First-principles data

According to r2SCAN+rVV10, the etch step (*O)2SiF2 + H2O(g) → (*O)SiF2(OH) + *OH (H2O breaking the Si-O back bond) on amorphous SiO2 with a surface F coverage of 4.1 nm⁻² (attack on the 1.61 Å bond of the Si with pre-reaction bonds to F (1.56, 1.58 Å) and O (1.60, 1.61 Å), in a cell of 1.45 nm²) (remark: one patch of a glass that a learned potential made; one site of one small amorphous model; the surface is metastable, as it has a lower form) has a Si-O distance at the transition state (a bond that the reaction forms) of 1.76 Å, a O-H distance at the transition state (a bond that the reaction forms) of 1.24 Å, a scissile O–H bond length in the transition structure of 1.17 Å, a scissile Si–O bond length in the transition structure of 1.95 Å and a lower limit of the transition-state imaginary vibrational frequency of 929 1/cm.